{"formula": "Cs2Ag2HfSe3S", "sg": "P1", "xc": "PBEsol", "formation energy [eV/atom]": -1.01}
{"formula": "SrPH", "sg": "R3m", "xc": "HSE06", "calculated band gap [eV]": 1.56}
{"formula": "RuCu8", "sg": "I4/mmm", "xc": "r2SCAN", "remark": "without LO-TO splitting", "highest zone-center phonon frequency [cm-1]": 235}
{"formula": "SrZn", "sg": "Cmcm", "xc": "r2SCAN", "volume [Å³/atom]": 31.3}
{"formula": "MgPt2In", "sg": "P4/mmm", "xc": "PBEsol", "resistivity times mean free path, ρλ (mean over directions) [10⁻¹⁶ Ω m²]": 11.95, "resistivity times mean free path, ρλ (in the basal plane) [10⁻¹⁶ Ω m²]": 17.28, "resistivity times mean free path, ρλ (along c) [10⁻¹⁶ Ω m²]": 7.386, "Poisson's ratio (Hill average)": 0.326, "longitudinal speed of sound in a polycrystal [km/s]": 4.218, "transverse speed of sound in a polycrystal [km/s]": 2.145}
{"formula": "B2NP", "sg": "Pmn21", "case": "-0.75% uniaxial strain along [010]", "xc": "r2SCAN", "longest distance from N to its first shell of neighbours [Å]": 1.722, "mean transverse strain [%]": 0.108}
{"formula": "CaHfPt2Sn", "sg": "I-4m2", "xc": "rev-vdW-DF2", "elastic constant C33 [GPa]": 178.1, "elastic constant C44 [GPa]": 25.23, "Poisson's ratio (Hill average)": 0.384, "longitudinal speed of sound in a polycrystal [km/s]": 3.667, "transverse speed of sound in a polycrystal [km/s]": 1.590, "elastic Debye temperature [K]": 190.0}
{"formula": "ordered PbS0.4Se0.4Te0.2", "sg": "R3m", "xc": "AM05", "calculated band gap [eV]": 0.35}
{"formula": "CaYPt2", "sg": "P4/mmm", "case": "uniaxial [001] strain of +1.5%, laterally clamped", "xc": "PBEsol", "density of states within about 0.2 eV of the Fermi level [states/eV per atom]": 0.438, "energy relative to the unstrained cell [meV/atom]": 1.829, "uniaxial stress, positive in tension [GPa]": 1.828}
{"formula": "TaNbAsN", "sg": "Pmm2", "xc": "r2SCAN", "volume [Å³/atom]": 14.1}
{"formula": "Zr2HfNbSe8", "sg": "C2/m", "case": "biaxially strained by +1% in the (100) plane", "xc": "HSE06", "density of states within about 0.4 eV of the Fermi level [states/eV per atom]": 0.302}
{"formula": "ordered RuAl0.75Ga0.25", "sg": "Im-3m", "xc": "LDA", "formation energy [eV/atom]": -0.55}
{"formula": "KIrS2", "sg": "P6_3/mmc", "xc": "DD-r2SCANH", "calculated band gap [eV]": 2.18}
{"formula": "NiZn2Si", "sg": "I4/mmm", "case": "on the lattice of NiCu2Si", "xc": "HSE06", "remark": "doubtful: the cells may be in different spin or electronic states, so their differences needn't come from the stated change", "net magnetic moment [μB/atom]": 0.06}
{"formula": "NaLiAgBi", "sg": "F-43m", "xc": "PBEsol", "bulk modulus [GPa]": 41}
{"formula": "ScHfN", "sg": "P-6m2", "xc": "PET-OMAD-S (machine-learned potential)", "bulk modulus [GPa]": 122}
{"formula": "In2Ga3AlP6", "sg": "P-4m2", "xc": "LDA", "hole mass (harmonic mean over directions) [m_e]": 0.196}
{"formula": "HfNiCuAl", "sg": "F-43m", "xc": "HSE06", "formation energy [eV/atom]": -0.51}
{"formula": "RbCdGaBr6", "sg": "P312", "xc": "r2SCAN", "mean electron effective mass [m_e]": 0.68}
{"formula": "ordered LiIn0.5Ga0.5Te2", "sg": "I-4", "xc": "PBEsol", "static dielectric constant": 10.1}
{"formula": "TiZrGe", "sg": "P4/nmm", "xc": "LDA", "remark": "doubtful: the average over energy may be far from the value at the Fermi level itself, and can even change the other way", "density of states within about 0.2 eV of the Fermi level [states/eV per atom]": 0.833}
{"formula": "ordered CdSn0.5Ge0.5N2", "sg": "I-4", "xc": "B3LYP", "elastic constant C33 [GPa]": 173.3, "elastic constant C44 [GPa]": 95.80, "Poisson's ratio (Hill average)": 0.292, "longitudinal speed of sound in a polycrystal [km/s]": 5.789, "transverse speed of sound in a polycrystal [km/s]": 3.140, "elastic Debye temperature [K]": 425.8}
{"formula": "Hf2TiSe3Te3", "sg": "P3m1", "xc": "rev-vdW-DF2", "volume [Å³/atom]": 27.0}
{"formula": "ordered Ga0.5Al1.5PBi", "sg": "R3m", "xc": "r2SCAN", "remark": "without LO-TO splitting", "highest zone-center phonon frequency [cm-1]": 426}
{"formula": "SrAg2PbS4", "sg": "I-42m", "xc": "PBEsol", "lowest optical phonon at the zone centre (negative if imaginary) [cm⁻¹]": 53.15}
{"formula": "Y6MoO12", "sg": "R-3", "case": "-3% strain applied along the [11-20] axis", "xc": "PBEsol", "static dielectric constant": 26.1}
{"formula": "ordered SrS0.25Se0.75", "sg": "Pmmm", "xc": "r2SCAN", "lowest optical phonon at the zone centre (negative if imaginary) [cm⁻¹]": 72.14, "mean lattice thermal conductivity at 300 K [W/(m K)]": 8.274, "mean lattice thermal conductivity at 300 K with a single isotope of each element [W/(m K)]": 8.476}
{"formula": "GeSb4Se7", "sg": "P-3m1", "xc": "HISS", "calculated band gap [eV]": 0.49}
{"formula": "Ga4NP2As", "sg": "Pm", "xc": "PET-MAD-S 1.6 (machine-learned potential)", "lowest optical phonon at the zone centre (negative if imaginary) [cm⁻¹]": 75.74}
{"formula": "FeSbAs", "sg": "Pmn21", "xc": "PET-OMat-S (machine-learned potential)", "volume [Å³/atom]": 17.8}
{"formula": "Sr2SbBr", "sg": "R-3m", "xc": "PBEsol", "volume [Å³/atom]": 35.3}
{"formula": "ordered In0.25Ga0.25Al0.5Sb0.25As0.75", "sg": "Cm", "xc": "mBEEF", "volume [Å³/atom]": 25.7}